DFT-PBEsol run on ordered In0.6Al0.4As0.2Sb0.8 (C2, No. 5) (remark: without LO-TO splitting) finished: maximum zone-center phonon frequency (no LO-TO splitting) = 324 1/cm
MEAM (force field) run on VPt4 (I4/m) (remark: without LO-TO splitting) finished: maximum zone-center phonon frequency (no LO-TO splitting) = 248 1/cm
PET-MAD-S 1.6 (machine-learned potential) run on BiHgCsF6 (P312, No. 149) (remark: without LO-TO splitting) finished: maximum zone-center phonon frequency (no LO-TO splitting) = 415 1/cm
EAM (force field) run on Ti2Fe (I4/mmm) (remark: doubtful: it relaxed to a cell whose proportions differ from the given one's by over 8%; without LO-TO splitting) finished: maximum zone-center phonon frequency (no LO-TO splitting) = 297 1/cm
DFT-PBEsol run on Cu8Se (I4/mmm) (remark: without LO-TO splitting) finished: maximum zone-center phonon frequency (no LO-TO splitting) = 220 1/cm
DFT-PBEsol run on AlFeMnW (F-43m, No. 216) (remark: without LO-TO splitting) finished: maximum zone-center phonon frequency (no LO-TO splitting) = 360 1/cm
DFT-PBEsol run on InSc2Se (P6_3/mmc, No. 194) (remark: without LO-TO splitting) finished: maximum zone-center phonon frequency (no LO-TO splitting) = 276 1/cm
DFT-PBEsol run on W4Cr5 (I4/mmm) (remark: without LO-TO splitting) finished: maximum zone-center phonon frequency (no LO-TO splitting) = 349 1/cm
DFT-PBEsol run on Y3Rh2Au3 (P-62m) (remark: without LO-TO splitting) finished: maximum zone-center phonon frequency (no LO-TO splitting) = 195 1/cm
EAM (force field) run on Au4Cu (I4/m) (remark: without LO-TO splitting) finished: maximum zone-center phonon frequency (no LO-TO splitting) = 154 1/cm
SevenNet-l3i5 (machine-learned potential) run on K3H2F (Immm, No. 71) (remark: without LO-TO splitting) finished: maximum zone-center phonon frequency (no LO-TO splitting) = 704 1/cm
MACE-MPA-0 (machine-learned potential) run on Fe3Ti2Sb2 (R3m, No. 160) (remark: without LO-TO splitting) finished: maximum zone-center phonon frequency (no LO-TO splitting) = 248 1/cm